DFT results

TlCd$_{3}$O(OH)$_{4}$F$_{3}$ [P1] was studied in r2SCAN+rVV10, where its calculated energy band gap equals 1.54 eV.
LiInSnP$_{2}$S [Pca2$_{1}$] (gap: HSE06, wavelength: 589, thickness: 500) was studied in r2SCAN with independent particles and HSE06's gap, at 589 nm, where its n at 589 nm (for ħω < direct E$_{g}$) equals 3.06 and its birefringence Δn at 589 nm for a photon energy below the direct gap equals 0.064.